Simulation summary

| Crystal | Space group | System | Method | Reaction energy for release of solid selenium [eV per Se atom] | Mass of selenium liberated in step 1 relative to initial sample mass [%] |
|---|---|---|---|---|---|
| BCu2InSe4 | I-4 | species: Se | r²SCAN | 0.32 | 7.9 |